Simulation summary

Within MS1, triclinic Ag₄Tl₄S₆TeSe [No. 1] (remark: doubtful: it includes the strain energy of another functional's geometry) is found to have a mixing enthalpy with respect to C2 Ag₂Tl₂S₃Se and C2 Ag₂Tl₂S₃Te of 1.288 meV atom⁻¹.